Computed values

cubic Ta3Al2C [P4132, #213], chlorine-on-carbon substitution, site fraction 1/4 / r²SCAN / theoretical gap between filled and empty levels: 0.000 eV
elpasolite Cs2NaLaCl6 [Fm-3m], Te substituting for Cl, 1 in 18 / GGA-PBEsol (remark: doubtful: the cell's symmetry or starting geometry may have kept it from a lower structure) / theoretical gap between filled and empty levels: 0.000 eV
triclinic InSn5Ge6Si4 [P1, #1], large pair separation / r²SCAN / theoretical gap between filled and empty levels: 0.000 eV
Ga4VO8 [C2/m], Sn substituting for Ga (4-fold site), 1 in 8 / r2SCAN50 / theoretical gap between filled and empty levels: 5.595 eV / net spin moment of the cell: 3 μB / largest spin moment on one atom: 1.651 μB
triclinic La6SiGe2Se3 [P-1, #2], phosphorus-on-germanium substitution, site fraction 1/6 / GAM / theoretical gap between filled and empty levels: 0.000 eV
tetragonal germanium disulphide [I-42d, #122], vanadium-on-germanium substitution, site fraction 1/16 / DFT-LDA / theoretical gap between filled and empty levels: 0.557 eV
1T-titanium disulphide / r2SCAN+D3(BJ) / theoretical gap between filled and empty levels: 0.120 eV
orthorhombic ZrI2Cl [Amm2, #38], bromine-on-iodine substitution (site 2 of 3), site fraction 1/16 / HSE06+D3(BJ) / theoretical gap between filled and empty levels: 0.698 eV
trigonal RbCaVCl6 [P312, #149], neutral calcium interstitial, 27-atom supercell / PBEsol+SOC / theoretical gap between filled and empty levels: 0.000 eV
monoclinic SnGe9Si2 [Cm, #8], neutral silicon-on-germanium antisite (site 8 of 9), 36-atom supercell / GFN1-xTB (tight binding) / theoretical gap between filled and empty levels: 0.134 eV
tetragonal Ge3Si2 [I-4m2, #119], neutral germanium vacancy (site 4 of 4), 30-atom supercell / HSE / theoretical gap between filled and empty levels: 0.000 eV
orthorhombic Y3RuO7 [C2221, #20], cobalt-on-ruthenium substitution, site fraction 1/4 / r2SCANh (remark: not the ground state) / theoretical gap between filled and empty levels: 1.274 eV / net spin moment of the cell: 11 μB / largest spin moment on one atom: 1.854 μB
rhombohedral Cu2SnCl6 [R3, #146], oxygen-on-chlorine substitution (site 2 of 2), site fraction 1/24 / HSE06+D3(BJ) / theoretical gap between filled and empty levels: 1.735 eV / net spin moment of the cell: 1 μB / largest spin moment on one atom: 0.598 μB
tetragonal Cu2InGaTe4 [I-42m, #121] / vdW-DF-C09 / theoretical gap between filled and empty levels: 0.000 eV
trigonal SrPtPoO6 [P312, #149] / GGA-PBEsol / theoretical gap between filled and empty levels: 0.830 eV
ZrPtS3Te [P3m1], As substituting for S (site 3 of 3), 8.33% As / SCAN+rVV10 / theoretical gap between filled and empty levels: 0.000 eV